| formula | symmetry | theory | magnetic moment [Bohr magnetons per atom] |
|---|---|---|---|
| TlBiTe2 | R-3m | vdW-DF-cx | 0.00 |
| sodium palladium bromide (Na2PdBr4) | C2/m, monoclinic | r²SCAN+rVV10 | 0.00 |
| (HF)3(NF3) | R3, rhombohedral | r²SCAN+D4 | 0.00 |
| SrPtAl4Si2 | P4/mmm | PBEsol | 0.00 |